1. RbLiCd3O4 in Cm: PBEsol frequency of the lowest Γ-point optical mode (negative values denote imaginary frequencies) 61.39 cm⁻¹
2. InScCu2O2Te2 in P4mm, at 10 GPa: r²SCAN frequency of the lowest Γ-point optical mode (negative values denote imaginary frequencies) 66.05 cm⁻¹
3. Sr2Mg2SiGe in P4mm, -1.5% uniaxial strain along [110]: PET-OMAD-S (machine-learned potential) frequency of the lowest Γ-point optical mode (negative values denote imaginary frequencies) 93.75 cm⁻¹
4. Cd7S2Se3Te2 in R3m: r²SCAN frequency of the lowest Γ-point optical mode (negative values denote imaginary frequencies) 17.73 cm⁻¹
5. Na2LiAs in P63/mmc: PBEsol frequency of the lowest Γ-point optical mode (negative values denote imaginary frequencies) 70.81 cm⁻¹, isotropic average of the lattice thermal conductivity tensor at 300 K 2.304 W/m-K, basal-plane (⊥ c) lattice thermal conductivity at T = 300 K 2.425 W/m-K, phonon thermal conductivity along the c-axis at 300 K 2.064 W/m-K, average κ_L at 300 K (isotopically pure) 2.314 W/m-K
6. Cd7S6Se in R3m: Stillinger-Weber (force field) frequency of the lowest Γ-point optical mode (negative values denote imaginary frequencies) 37.14 cm⁻¹
7. TaNiGe in P-6m2: PBEsol frequency of the lowest Γ-point optical mode (negative values denote imaginary frequencies) 82.53 cm⁻¹
8. ScNi2Si2 in I4/mmm: PBEsol frequency of the lowest Γ-point optical mode (negative values denote imaginary frequencies) 171.9 cm⁻¹
9. TaVFe4Ga2 in I4/mmm: MACE-MPA-0 (machine-learned potential) frequency of the lowest Γ-point optical mode (negative values denote imaginary frequencies) 96.77 cm⁻¹
10. B8 beryllium selenide: PBEsol frequency of the lowest Γ-point optical mode (negative values denote imaginary frequencies) -166.6 cm⁻¹
11. PdAu7 in Fm-3m: PET-OMAD-S (machine-learned potential) frequency of the lowest Γ-point optical mode (negative values denote imaginary frequencies) 64.99 cm⁻¹
12. Ti4AlC2Se in P-6m2: SevenNet-l3i5 (machine-learned potential) frequency of the lowest Γ-point optical mode (negative values denote imaginary frequencies) 87.92 cm⁻¹